Calculated properties

We ran r2SCAN meta-GGA on Fe2SrN3 (P2_1/c, No. 14) and found that its net spin moment is 0.00 μ_B/atom.